First-principles data

3R-MoSSe [R3m], sheet, 2 layers; rev-vdW-DF2; energy of cleavage 0.5 J/m2
IrRu2Fe6Ni3 [Cmmm]; SevenNet-l3i5 (machine-learned potential); E_form 0.0 eV atom⁻¹
HfTiGe2Si2 [F222]; r2SCAN; lattice parameter a 5.015 Å; cell length b 8.591 Å; unit-cell edge length c 8.849 Å; D_calc 7.453 g/cm³; average nearest-neighbour interatomic distance 2.630 Å; minimum interatomic distance 2.617 Å
PtNiGe2 [Pmn21], (010) surface, 5.6 Å film; r2SCAN; surface formation energy 1.4 J/m2